[GW (G0W0 from PBE)] BAlN2 (P-4m2, tetragonal): calculated minimum direct energy gap = 4.518 eV
[SevenNet-l3i5 (machine-learned potential)] In2Ga2AlSb5 (Imm2, orthorhombic): ΘD (elastic) = 181.8 K